Computed values

crystal & symmetry & method & formation energy from the elements [eV per atom] \\
\hline
LiLa$_{2}$MoO$_{6}$ (lithium lanthanum molybdenum oxide) & P2$_{1}$/c & DFT-HSE06 & -2.85 \\